Computed values

Compound & Space group & System & Method & Plasma frequency ω_p of the free electrons [eV] \\
\hline
Li₂Ca₃Hf₈N₁₂ & No. 166 & - & r2SCAN+rVV10, from the optical spectrum & 4.22 \\
Li3Cu2P2 & P3m1 & - & r2SCAN, from the optical spectrum & 4.27 \\
KBaGe6 & P-6m2 & wavelength: 633, thickness: 10 & r2SCAN+rVV10, from the optical spectrum & 5.73 \\
SrIn6Bi & P4/mmm & - & r2SCAN, from the optical spectrum & 6.44 \\
NaBe₂As₂ & No. 139 & wavelength: 633, thickness: 10 & PBEsol, from the optical spectrum & 5.23 \\
HfMoP & P-62m & - & r2SCAN, from the optical spectrum & 2.58 \\
Zr2CoCu & Fm-3m & - & r2SCAN, from the optical spectrum & 4.64 \\
LiTl & No. 221 & wavelength: 532, thickness: 10 & r2SCAN, from the optical spectrum & 8.92 \\
ThCoGa & No. 189 & - & r2SCAN, from the optical spectrum & 3.15 \\
MoReO₆ & No. 225 & - & r2SCAN, from the optical spectrum & 4.82 \\
YRuSiH & No. 129 & wavelength: 633, thickness: 10 & r2SCAN, from the optical spectrum & 3.45 \\
Y₂Ni₂Ga₇Ge & No. 107 & - & r2SCAN, from the optical spectrum & 4.51 \\
SrMg₆Si₄ & No. 167 & - & r2SCAN, from the optical spectrum & 2.61 \\
Pd₄CdAl₃ & No. 229 & wavelength: 633, thickness: 10 & PBEsol, from the optical spectrum & 7.41 \\
rock salt niobium(IV) carbide & No. 225 & - & r2SCAN, from the optical spectrum & 7.66 \\
CaPtP & I41md & wavelength: 800, thickness: 10 & PBEsol, from the optical spectrum & 4.03 \\